Simulation summary

Q: What does WC give for AgCNSe [#58] (-1.2% biaxial strain in the (010) plane)?
A: The calculated minimum direct band gap is 2.134 eV.

Q: What does SevenNet-l3i5 (machine-learned potential) give for Mn3Fe2Ni2 [R3m]?
A: The modulus of rigidity (Hill average) is 60.20 GPa, the isotropic Young's modulus in the Voigt–Reuss–Hill (VRH) scheme is 169.5 GPa, the elastic tensor component C11 is 445.0 GPa, the elastic tensor component C12 is 222.0 GPa, the elastic tensor component C13 is 219.9 GPa and the elastic tensor component C33 is 546.4 GPa.

Task: estimate the PBEsol result for MnPt2Ni8 [#12].
Answer: heat of formation -0.05 eV atom⁻¹

Q: What does PET-OMat-S (machine-learned potential) give for Cd7Al [#225]?
A: The elastic tensor component C11 is 59.74 GPa, the elastic tensor component C12 is 36.11 GPa and the elastic tensor component C44 is -6.06 GPa.

Q: What does PBEsol give for V3Te2Se2 [#12] (spins ferromagnetic)?
A: The volume is 19.1 Å3/atom.

Task: estimate the GAM result for VRu4Ge3 [#139] (remark: doubtful).
Answer: spin polarisation near the Fermi level 74.26 %

Q: What does HSE06+D3(BJ) give for C17H10N5O8Te4 [#2] (remark: doubtful: the cell isn't fully relaxed)?
A: The volume is 12.8 Å3/atom.

Q: What does HISS+SOC give for W5SiN6 [P3m1]?
A: The density of states N(E) averaged over approximately EF ± 0.4 eV is 0.372 states/eV per atom.